First-principles data

Crystal; Space group; System; Theory; Remark; Result
bare Co(0001) slab; -; "reaction [C2H3O2]* + MoCl5 → Cl* + [C2H3O2]MoCl4* at a full inhibitor layer of acetic acid (bound by AcOH → C2H3O2* + ½ H2; 6.8 per nm²), A = 1.47 nm² per cell"; rev-vdW-DF2//r2SCAN+rVV10; "not checked against measurements; an unconfirmed saddle; the adsorbed precursor is ionized, so this holds only at about one per cell"; activation barrier (from the adsorbed state) 1.89 eV
Mo(cyclo[CCHCHCHCHCH]) adsorbed on Si-terminated tetragonal MoSi2(112) precovered with 9.7 Si per nm²; -; 1.24 nm² cell; rev-vdW-DF2; "the surface itself rearranges; the layer rearranges into a lower form than its reference"; "net Bader charge on the adsorbate -0.46 e; work function change on adsorption -0.37 eV; highest harmonic wavenumber of the adsorbate 3096 cm-1"
the reaction SiH2CH3* → CH3* + SiH2* on Si-terminated Mo3Si(110); -; -; optB88-vdW//rev-vdW-DF2; not checked against measurements; reaction energy (each species adsorbed separately) 0.18 eV
rutile GeO2; P42/mnm; interstitial H, charge +1, Cs symmetry, local vibrational mode: the highest of 4, mainly a stretch of O-H; HSE06 at r2SCAN's lattice; rough, as the stretch pulls hard on its neighbours; harmonic wavenumber 3384 cm-1
amorphous Al2O3 with 7.2 OH per nm²; -; "tricarbonyl(cycloheptatriene)molybdenum adsorbed on a full inhibitor layer of ethanol (bound by EtOH + OH* → C2H5O* + H2O; 5.4 per nm²), 1.11 nm² cell, gas at 10 Pa"; transition-state theory on rev-vdW-DF2//r2SCAN+rVV10; "not checked against measurements; one patch of a glass that a learned potential made; the slab has a lower form; with estimated vibrations"; log10 of the equilibrium fractional coverage by the intact molecule, ignoring reactions (250 °C) -9.5
reaction dmap* → CH3N(CH2)CH2CH(CH3)O* + H* on Ni-terminated δ-Ni2Si(100) (axes b < a < c); -; dmap: 1-dimethylamino-2-propoxide; RPBE//rev-vdW-DF2; not checked against measurements; reaction energy (each species adsorbed separately) 0.53 eV
Si2CN4; Aea2; Gd on Si's site, with the pure elements as reservoirs; r2SCAN with HSE06 band edges; "not converged with the cell's size; the guest's 4f shell is frozen; not checked against measurements"; "formation energy with Fermi level in mid gap 0.29 eV; most stable charge with Fermi level in mid gap -1 e"
fluorinated β-Ga2O3(010), with 11.6 F per nm²; -; reaction Ga* + 3 F* + 2 Hacnac(g) → Ga vacancy + GaF(acnac)2(g) + 2 HF(g) (acnac = 4-iminopent-2-en-2-olate) at a top Ga atom (originally bonded to 3 F and 2 O), 1.37 nm² cell; rev-vdW-DF2//r2SCAN+rVV10; "r2SCAN+rVV10 missed its lab check on which materials etch; the surface is metastable, as it has a lower form"; overall reaction energy per atom removed 3.02 eV